Simulation summary

## a-InGaZnO4 model prepared by cooling at 270 K/ps, Zn atom (bonded to 4 O; 3.93 Å from the defect) at interstitial H (charge -1; as a hydroxyl; nearest metals Zn at 2.6 Å, In at 2.6 Å, In at 2.7 Å, Ga at 3.0 Å and In at 3.4 Å)
DFT-r2SCAN results
remark: such values missed their lab check; a learned potential made the glass; metals trap two of the electrons, and in HSE06 such forms are almost never as stable as charge +1
quadrupole coupling C_Q of ⁶⁷Zn: 43.0 MHz
field-gradient asymmetry η: 0.48

## acetylacetone (enol) adsorbed on α-quartz SiO2(0001) with 9.7 geminal silanols per nm², molecularly adsorbed at 0.70 per nm²
RPBE-D3//r²SCAN+rVV10 results
remark: the same calculation in r2SCAN+rVV10 missed its lab check
adsorption energy (negative if bound): -0.51 eV